First-principles data

vanadium disulfide, nanosheet, 2L, θ = 180°, S atop S by LDA (remark: doubtful) -> bilayer binding energy 0.237 J/m²